BeHg3S4 in I-42m | DFT-PBEsol (remark: without LO-TO splitting) | maximum zone-center phonon frequency (no LO-TO splitting): 506 1/cm
Fe3PtSb12 in R-3, #148 | DFT-PBE | highest spin moment of any atom: 0.700 Bohr magnetons
Ti4Ru5Al in P4/mmm | r²SCAN+rVV10 | density of states within about 0.2 eV of the Fermi energy: 0.228 states/eV per atom
C4H10S in P1, #1 | DFT (LDA) | mean atomic volume: 8.0 Å3/atom
lanthanum cobaltate in Imma, #74, at 6 GPa | WC | density of states within about 0.2 eV of the Fermi energy: 0.723 states/eV per atom | DOS spin polarization near E_F: -64.07 % | highest spin moment of any atom: 0.977 Bohr magnetons
Cr4Sn in I4/m | hybrid DFT (HSE06) | elastic tensor component C33: 426.2 GPa | elastic tensor component C44: 140.2 GPa | Poisson's ratio (Voigt–Reuss–Hill average): 0.260 | longitudinal wave velocity of the polycrystalline aggregate: 6.910 km s⁻¹ | transverse wave speed c_T in a polycrystalline solid: 3.934 km s⁻¹ | elastic Debye temperature θ_D: 556.8 K
Sr2Pd2Ag in C2/c, #15 | PET-OMAD-S (machine-learned potential) | mean atomic volume: 23.5 Å3/atom
MgCd4S3Se2 in R3m, #160 | DFT (r2SCAN) | direction-averaged hole mass m_h (harmonic mean): 0.398 m₀ | Voigt–Reuss–Hill shear modulus: 16.79 GPa | E_VRH: 45.80 GPa | elastic tensor component C11: 83.49 GPa | elastic tensor component C12: 44.14 GPa
ZrW2NbC4 in C2/m, #12, +2.4% (001) biaxial strain | DFT (r2SCAN) | longest Nb–neighbour distance in the first coordination sphere: 2.290 Å | strain component in the direction normal to (001): -1.409 %
Na6AsPS8 in Pm, -2% uniaxial strain along [001] | r²SCAN+rVV10 | theoretical E_gap: 2.57 eV
NaCuH2S2 in Pm, #6 | DFT (r2SCAN) (remark: doubtful) | electron effective mass m*: 0.36 m₀
Nb2Ru in I4/mcm | SevenNet-l3i5 (machine-learned potential) | enthalpy of formation: -0.10 eV/atom
Sc2CI2 in P-3m1, #164 | HSE06+D3(BJ) | enthalpy of formation: -1.35 eV/atom
Ta5Nb4 in Fmmm | DFT (r2SCAN) | longest Ta–neighbour distance in the first coordination sphere: 2.883 Å
ZrFeCoGa in F-43m, #216 | DFT (r2SCAN) | a-axis length: 5.994 Å | density: 8.504 g/cm^3 | mean nearest-neighbour distance: 2.595 Å
TlMgSbBr6 in P-31m, #162 | DFT (r2SCAN) | enthalpy of formation: -1.17 eV/atom